At the DFT (r2SCAN) level, a SrAuP(112̄0) slab in No. 187 (6.4 Å thin film) shows a mean nearest-neighbor separation of 2.645 Å, a distance between the top and bottom atomic planes of the slab of 4.590 Å and a shortest nearest-neighbor distance of 2.414 Å.